Calculated properties

Formula & Symmetry & Functional & Remark & Result \\
\hline
Pb$_2$BO$_3$Br & P321 & PET-OMAD-S (machine-learned potential) & - & lowest Γ-point phonon frequency excluding acoustic modes (imaginary reported as negative) 59.07 cm-1; average lattice thermal conductivity at 300 K 0.564 W m-1 K-1; lattice thermal conductivity perpendicular to the c axis at 300 K 0.653 W m-1 K-1; κ$_{ph}$ ∥ c at 300 K 0.385 W m-1 K-1; mean phonon thermal conductivity κ$_{ph}$ at 300 K, excluding phonon-isotope scattering 0.565 W m-1 K-1 \\
Ga$_2$I$_3$Br & C2 & r2SCAN+D3(BJ) & doubtful: it relaxed to a cell whose proportions differ from the given one's by over 8% & volume 40 Å3/atom \\